According to HSE06, C on Al's site in Ga7AlAs8 (F-43m) (an ordered alloy) (remark: this method missed its lab check) has a most positive stable charge state of 1 e and a lowest charge state that is stable of -1 e. According to r2SCAN with HSE06 band edges, Sc_Si in alpha-quartz silica (P3_221) (remark: a further charge may be stable; this method missed its lab check) has a most positive stable charge state of 3 e and a lowest charge state that is stable of -1 e.